First-principles data

PBE predicts that Cu1 Ni2 Pb1 (space group P3m1) has a volume per atom of 14.4 Å³ per atom.

GFN1-xTB (tight binding) predicts that Hf1 O8 Ti3 (space group C2/m) (+2.4% shear strain between [001] and [010]) has a calculated VBM–CBM gap of 1.40 eV.